Simulation summary

## BaIrSb2 [R-3m, rhombohedral]
r2SCAN+rVV10 results
plasma frequency: 3.33 eV
root mean square (RMS) electron velocity on the Fermi surface: 5.94 ×10⁵ m/s
ρ0 × λ: 26.9 ×10⁻¹⁶ Ω m²
minimum plasma energy ħω_p: 2.84 eV
maximum plasma frequency: 3.55 eV
ρλ product along the best axis: 23.6 ×10⁻¹⁶ Ω m²

## Ti6Co7Al16 [Fm-3m, cubic]
r2SCAN results
plasma frequency: 1.69 eV
root mean square (RMS) electron velocity on the Fermi surface: 1.57 ×10⁵ m/s
ρ0 × λ: 30.0 ×10⁻¹⁶ Ω m²
spin polarisation of the current: -10 %

## PdPt3Ga [Cmcm, orthorhombic]
r2SCAN results
plasma frequency: 3.97 eV
root mean square (RMS) electron velocity on the Fermi surface: 3.52 ×10⁵ m/s
ρ0 × λ: 13.1 ×10⁻¹⁶ Ω m²
minimum plasma energy ħω_p: 3.32 eV
maximum plasma frequency: 4.41 eV
ρλ product along the best axis: 11.1 ×10⁻¹⁶ Ω m²

## Sr5Si3 [I4/mcm, tetragonal]
r2SCAN results
plasma frequency: 1.41 eV
root mean square (RMS) electron velocity on the Fermi surface: 2.84 ×10⁵ m/s
ρ0 × λ: 73.1 ×10⁻¹⁶ Ω m²
minimum plasma energy ħω_p: 0.61 eV
maximum plasma frequency: 1.67 eV
ρλ product along the best axis: 51.2 ×10⁻¹⁶ Ω m²

## Sc2RuPtGa4 [Amm2]
r2SCAN results
plasma frequency: 4.04 eV
root mean square (RMS) electron velocity on the Fermi surface: 4.12 ×10⁵ m/s
ρ0 × λ: 13.2 ×10⁻¹⁶ Ω m²
minimum plasma energy ħω_p: 3.29 eV
maximum plasma frequency: 4.81 eV
ρλ product along the best axis: 9.62 ×10⁻¹⁶ Ω m²

## LaRhAuGe2 [P4/nmm, tetragonal]
r2SCAN results
plasma frequency: 4.75 eV
root mean square (RMS) electron velocity on the Fermi surface: 6.19 ×10⁵ m/s
ρ0 × λ: 13.9 ×10⁻¹⁶ Ω m²
minimum plasma energy ħω_p: 3.79 eV
maximum plasma frequency: 5.17 eV
ρλ product along the best axis: 12.0 ×10⁻¹⁶ Ω m²

## Lu2Fe2O7 [Fd-3m, cubic]
r2SCAN+U results
plasma frequency: 2.22 eV
root mean square (RMS) electron velocity on the Fermi surface: 3.53 ×10⁵ m/s
ρ0 × λ: 37.5 ×10⁻¹⁶ Ω m²
spin polarisation of the current: 100 %

## ScMgZr2N [P4/mmm]
r2SCAN results
plasma frequency: 3.76 eV
root mean square (RMS) electron velocity on the Fermi surface: 4.76 ×10⁵ m/s
ρ0 × λ: 16.7 ×10⁻¹⁶ Ω m²
minimum plasma energy ħω_p: 3.71 eV
maximum plasma frequency: 3.84 eV
ρλ product along the best axis: 15.9 ×10⁻¹⁶ Ω m²